Calculated properties

1. monoclinic ordered Cd0.5Zn0.5S0.75Se0.25 in Pm, no. 6: r²SCAN+D4 electron band mass 0.16 mₑ
2. rhombohedral CdInPTe in R3m, no. 160: r²SCAN (remark: doubtful: the gap is so narrow that the bands may be inverted) electron band mass 0.04 mₑ
3. tetragonal lithium tetraiodoaluminate (LiAlI4) in I-4, no. 82: PBEsol (remark: doubtful) electron band mass 0.82 mₑ
4. monoclinic In2Al4As3PSb2 in C2, no. 5: PBEsol electron band mass 0.07 mₑ
5. rhombohedral Be2Cd3S3Se2 in R3m, no. 160: r²SCAN+D4 electron band mass 0.20 mₑ
6. rhombohedral copper(I) nitrate (CuNO3) in R-3c, no. 167: HSE06 (remark: doubtful) electron band mass 3.95 mₑ
7. Li4CuNF2 in Immm: r²SCAN electron band mass 0.59 mₑ
8. PbGeSi2O8 in Immm: PBEsol electron band mass 0.24 mₑ